Calculated properties

When Cr1 Ir1 Ni2 (space group P4/mmm) is calculated with r2SCAN, the average volume per atom is 12 Å^3/atom.
When CaPdO(AsO4) (space group P-1) is calculated with r2SCAN, the average volume per atom is 13 Å^3/atom.
We ran r²SCAN+rVV10 on Cs2TlPaS4 (space group P2/m) and found that its average volume per atom is 32 Å^3/atom.
We ran r2SCAN on Al2 Co1 Fe1 Ir2 Zr2 (space group P-4m2) and found that its average volume per atom is 15 Å^3/atom.
We ran r2SCAN on Ag5 In7 Sr1 (space group Imm2) and found that its average volume per atom is 22 Å^3/atom.
When Sr4GaNbO8 (space group P21/c) is calculated with r2SCAN, the average volume per atom is 15 Å^3/atom.
When LiMn2I6 (space group P-31m) is calculated with r²SCAN+U+rVV10, the average volume per atom is 33 Å^3/atom.
When Pt2 Sc1 Si2 (space group C2/m) is calculated with r2SCAN, the average volume per atom is 16 Å^3/atom.
We ran r2SCAN on Ag3Sc3NpS8 (space group R-3m) and found that its average volume per atom is 21 Å^3/atom.
When KIrF6 (space group R-3) is calculated with r2SCAN, the average volume per atom is 15 Å^3/atom.
When Co2 Ge2 La1 (space group I4/mmm) is calculated with r2SCAN, the average volume per atom is 17 Å^3/atom.
When C15H9F3O2 (space group P2_1) is calculated with r²SCAN+rVV10, the average volume per atom is 10 Å^3/atom.
We ran r2SCAN on Fe4 V5 Zn1 (space group P4/mmm) and found that its average volume per atom is 13 Å^3/atom.
We ran r²SCAN+rVV10 on Ca3 Pd1 Sb2 (space group Pnma) and found that its average volume per atom is 27 Å^3/atom.
We ran r2SCAN on YTiO3Br (space group C2/m) and found that its average volume per atom is 16 Å^3/atom.
When Au2 Ge2 La1 (space group P4/nmm) is calculated with r2SCAN, the average volume per atom is 21 Å^3/atom.